First-principles data

Task: estimate the LAK on r2SCAN geometries result for an O atom (bonded to 2 In and 1 Zn; 3.19 Å from the defect) at interstitial H (charge -1; as H on metal; nearest metals Ga at 1.5 Å, Zn at 2.7 Å, Ga at 2.8 Å, Ga at 3.0 Å and In at 3.0 Å) in amorphous InGaZnO4 of low density (5.24 g/cm³) (remark: such values missed their lab check; a learned potential made the glass; usually not the lowest form at this charge).
Answer: quadrupole coupling C_Q of ¹⁷O 4.36 MHz